At the r2SCAN with HSE06 band edges level, a native Cu interstitial in hexagonal delafossite copper scandium oxide (growth conditions giving the lowest defect formation energy) (remark: further charges may be stable) shows a formation energy with Fermi level in mid gap of 2.29 eV.